First-principles data

| Formula | Symmetry | Functional | Remark | Result |
|---|---|---|---|---|
| ZrP2O6F2 | P-3m1 | DFT-LDA | doubtful | directional harmonic mean hole mass ⟨1/m_h*⟩⁻¹ 2.023 m_e |
| Rb2HgSe2 | I4/mmm | DFT (PBEsol) | - | directional harmonic mean hole mass ⟨1/m_h*⟩⁻¹ 1.009 m_e; modulus of rigidity (Hill average) 3.83 GPa; E_VRH 10.49 GPa; C11 22.39 GPa; C12 12.43 GPa |
| NaHSe | Ama2 | MGGAC | doubtful | directional harmonic mean hole mass ⟨1/m_h*⟩⁻¹ 1.587 m_e |
| Ba2SrMgS4 | Cmmm | r2SCAN meta-GGA | doubtful | directional harmonic mean hole mass ⟨1/m_h*⟩⁻¹ 0.667 m_e |
| Na2TaBiO6 | R3 | DFT (PBEsol) | - | directional harmonic mean hole mass ⟨1/m_h*⟩⁻¹ 3.735 m_e; modulus of rigidity (Hill average) 67.25 GPa; E_VRH 171.9 GPa; C11 235.9 GPa; C12 69.65 GPa |
| KNaLiAlH6 | F-43m | r²SCAN+D3(BJ)-ATM | - | directional harmonic mean hole mass ⟨1/m_h*⟩⁻¹ 0.635 m_e; Γ-point frequency of the computational cell's topmost phonon branch 1616 cm⁻¹ |
| LiIrSe2 | P-3m1 | r²SCAN+D3(BJ)-ATM | - | directional harmonic mean hole mass ⟨1/m_h*⟩⁻¹ 0.654 m_e |
| Na2TeBr3Cl3 | Cm | r²SCAN+rVV10 | - | directional harmonic mean hole mass ⟨1/m_h*⟩⁻¹ 2.131 m_e |
| Ag4TiTeS3 | Cm | r2SCAN meta-GGA | doubtful | directional harmonic mean hole mass ⟨1/m_h*⟩⁻¹ 1.192 m_e |
| MgWO4 | Cmcm | TASK | - | directional harmonic mean hole mass ⟨1/m_h*⟩⁻¹ 1.453 m_e |
| LiZn2ScSe4 | I-42m | vdW-DF2 | - | directional harmonic mean hole mass ⟨1/m_h*⟩⁻¹ 1.154 m_e |
| Rb2SrOsO6 | Fm-3m | MN15-L | doubtful | directional harmonic mean hole mass ⟨1/m_h*⟩⁻¹ 2.845 m_e |
| K5PS | P4/mmm | PBEsol+D3(BJ) | doubtful | directional harmonic mean hole mass ⟨1/m_h*⟩⁻¹ 0.691 m_e |
| Mo3SiGe5 | C2 | HISS | doubtful | directional harmonic mean hole mass ⟨1/m_h*⟩⁻¹ 0.497 m_e |
| Zn3Zr2TiN6 | P31m | r2SCAN meta-GGA | - | directional harmonic mean hole mass ⟨1/m_h*⟩⁻¹ 0.498 m_e; Γ-point frequency of the computational cell's topmost phonon branch 692.9 cm⁻¹; energy of mixing ΔE_mix (reference states: ZnZrN2 and ZnTiN2, both in space group P3m1) 8.888 meV/atom |
| KLiCdS2 | P3m1 | MS1 | - | directional harmonic mean hole mass ⟨1/m_h*⟩⁻¹ 0.747 m_e |